Calculated properties

bixbyite In$_{2}$O$_{3}$, Na substituting for In, In sublattice position coordinated by 6 O atoms, mean separation 2.18 Å, total spin magnetization 1 μB (charge state -1), 0 μB (charge state -2) by DD-r²SCAN (remark: one charge is never the lowest (negative U)) => transition level above valence band (-1/-2) 1.71 eV, transition level below conduction band (-1/-2) 1.81 eV
cubic InAl$_{3}$P$_{4}$ in P-43m, La substituting for In, ordered alloy by DD-RSH-CAM (remark: less sure for a partly filled d or f shell) => transition level above valence band (+1/0) 0.20 eV, transition level below conduction band (+1/0) 2.35 eV
B4 ZnO, vacancy–Ag complex (Va$_\text{Zn}$–Ag$_\text{Zn}$), spin magnetic moments of 1 and 0 μB in charge states -2 and -3, respectively by r²SCAN (remark: the pair isn't bound at some charges; one charge would lose its carrier to a band; this method missed its lab check) => transition level above valence band (-2/-3) 1.61 eV, transition level below conduction band (-2/-3) -0.35 eV
cubic InAl$_{3}$As$_{4}$ in P-43m, C substituting for In, ordered alloy by HSE (remark: this method missed its lab check) => transition level above valence band (+1/0) 1.43 eV, transition level below conduction band (+1/0) 0.73 eV, transition level above valence band (0/-1) 1.76 eV, transition level below conduction band (0/-1) 0.40 eV
bixbyite La$_{2}$O$_{3}$, Ag substituting for La, 24d site, 6-fold O coordination, mean distance 2.45 Å by DD-RSH-CAM (remark: less sure for a partly filled d or f shell; r2SCAN misplaces the host's 4f levels; the host's gap may be too wide) => transition level above valence band (-2/-4) 5.70 eV, transition level below conduction band (-2/-4) 0.52 eV
sinoite (Si$_{2}$N$_{2}$O), C substituting for N, spin magnetic moments of 0 and 1 μB in charge states +1 and 0, respectively by HSE => transition level above valence band (+1/0) 0.11 eV, transition level below conduction band (+1/0) 6.48 eV
tetragonal SrTiO$_{3}$, Co substituting for Ti, spin magnetic moments of 2 and 1 μB in charge states +1 and 0, respectively by r²SCAN (remark: the same atoms are lower as another defect; the spin is unsure; depends on the cell's size; the host itself traps this carrier about as well; may include a distortion of the host itself; this method missed its lab check) => transition level above valence band (+1/0) 0.25 eV, transition level below conduction band (+1/0) 2.06 eV
cubic MgZn$_{3}$Se$_{4}$ in P-43m, Rh substituting for Zn, ordered alloy by DD-RSH-CAM (remark: less sure for a partly filled d or f shell; a charge may not be stable) => transition level above valence band (+2/+1) 0.03 eV, transition level below conduction band (+2/+1) 3.34 eV
2H-MoS$_{2}$ in P6$_{3}$/mmc, N substituting for S, spin magnetic moments of 1 and 0 μB in charge states 0 and -1, respectively by DD-r²SCAN => transition level above valence band (0/-1) 0.26 eV, transition level below conduction band (0/-1) 1.11 eV
wurtzite AlN, Re substituting for Al, spin magnetic moments of 1 and 2 μB in charge states +3 and +2, respectively by HSE => transition level above valence band (+3/+2) 0.59 eV, transition level below conduction band (+3/+2) 5.00 eV
quartz (SiO$_{2}$) in P3$_{2}$21, Ge–C complex (Ge$_\text{Si}$–C$_\text{Si}$), spin magnetic moments of 1 and 0 μB in charge states +1 and 0, respectively by r²SCAN (remark: this method missed its lab check) => transition level above valence band (+1/0) 0.04 eV, transition level below conduction band (+1/0) 6.56 eV
CuAu-type InGaAs$_{2}$, vacancy–Si complex (Va$_\text{In}$–Si$_\text{In}$), ordered alloy, ground-state structure in each charge state by DD-r²SCAN (remark: not checked against measurements) => transition level above valence band (-1/-2) 0.48 eV, pressure coefficient of the transition level's height above the valence band (-1/-2) 7 meV/GPa, pressure coefficient of the transition level's depth below the conduction band (-1/-2) 92 meV/GPa